First-principles data

r²SCAN on HSE06 geometries predicts that a tellurium-vacancy complex in Si-I (charge 0, spin 1, about C3v symmetry) (remark: the ground state is unsure) has an integrated spin density summed over all Si sites of 1.98 electrons and an integrated spin density summed over all Te sites of 0.02 electrons.